Calculated properties

formula, symmetry, method, result
tetragonal yttrium iridium aluminum boride Y2Ir5AlB2, No. 127, DFT (r2SCAN), Y 4d PDOS at EF (states/eV/Y atom) 0.14; Ir 5d PDOS at EF (states/eV/Ir atom) 0.21; Al 3p PDOS at EF (states/eV/Al atom) 0.041; B 2p PDOS at EF (states/eV/B atom) 0.081
trigonal Zr3Fe8Ga intermetallic, No. 156, DFT (r2SCAN), Zr 4d PDOS at EF (states/eV/Zr atom) 0.43; Fe 3d PDOS at EF (states/eV/Fe atom) 0.52; Ga 4s PDOS at EF (states/eV/Ga atom) 0.028; Ga 4p PDOS at EF (states/eV/Ga atom) 0.30